First-principles data

* Mg2Fe3P [R-3m], Ru substituting for Fe, 1 in 12: PBEsol (remark: not the ground state) substitutional energy 0.00 eV
* Ca₃AuAl₃Ge₂ [No. 157], Tl_Al defect, on 1 of 9 sublattice sites: HSE06 substitutional energy 0.67 eV